DFT results

According to r2SCAN, the Sc-Mn compound Sc$_{2}$Mn$_{17}$ (P1, #1) has a Mn–Mn nearest-neighbor distance of 2.47 Å and a nearest-neighbour Sc–Mn distance of 3.03 Å.
At the r2SCAN level, the V-Cr compound V$_{4}$Cr (R$\bar{3}$m, #166) shows a nearest-neighbour V–Cr distance of 2.46 Å.
According to r2SCAN, Tl3PdF6 (I4/m) has a nearest-neighbour Pd–F distance of 1.97 Å and a nearest-neighbour Tl–F distance of 2.59 Å.
At the r²SCAN+rVV10 level, TbHoCl$_{6}$ (terbium holmium chloride) (C2, #5) shows a nearest-neighbour Ho–Cl distance of 2.62 Å and a nearest-neighbour Tb–Cl distance of 2.65 Å.